Simulation summary

When V2W2S5Te3 in Pm (-2.25% biaxial strain in the (100) plane, other dimensions held) is calculated with rev-vdW-DF2, the calculated band gap is 0.00 eV. When Y3Ge7 in Cmmm (+2.4% biaxial strain in the (001) plane) is calculated with r2SCAN, the V/N is 21.2 Å³ per atom. We ran r2SCAN on UK2O4 in I4/mmm (+3% biaxial strain in the (100) plane) and found that its low-frequency dielectric constant is 13.9. We ran PBEsol on Ga2GeN in P63/mmc (at 6 GPa) and found that its V/N is 13.1 Å³ per atom.